1. α-cristobalite SiO2(101) with 4.9 single silanols per nm², band of the O-H stretch of weakly hydrogen-bonded OH bonded to Si (the higher in wavenumber of 2 such; one mode per cell) at the reacting site before the step O-HfI3* + H → O-HfI2* + HI (earlier: HfI4 binds at O-H and loses I as HI), 1.6 nm² cell: DFT-PBEsol (remark: such values missed their lab check in r2SCAN+rVV10) harmonic wavenumber 3471 cm⁻¹
2. HfO2 [Pca21], Si on Hf's site next to interstitial O, charge 0, C1 symmetry, local vibrational mode: the only one, mainly a stretch of O-O: PBEsol at r2SCAN's lattice (remark: its lab check passed, but had no case like this; the structure may be metastable in r2SCAN) harmonic wavenumber 1004 cm⁻¹
3. α-Al2O3 [R-3c], Ga on Al's site next to interstitial O, charge +1, C1 symmetry, local vibrational mode: the only one, mainly a stretch of O-O: HSE06 at r2SCAN's lattice (remark: its lab check passed, but had no case like this) harmonic wavenumber 1278 cm⁻¹
4. (0001) surface of β-Si<sub>3</sub>N<sub>4</sub> bearing 6.0 NH<sub>2</sub> and 6.0 NH per square nanometer, band of the C-C stretch of CH bonded to two C and Ru (mixed with the skeletal bend at CH bonded to two C and Ru; C-C stretch of CH2 bonded to two C; the lower in wavenumber of 2 such; one mode per cell) at the reacting site after the step Ru(chd)(CO)3 → Ru(chd)(CO)2* + CO (chd = 1,3-cyclohexadiene), lateral cell size 1.5 nm²: rev-vdW-DF2 (remark: such values missed their lab check in r2SCAN+rVV10; the product may have lower forms) harmonic wavenumber 989 cm⁻¹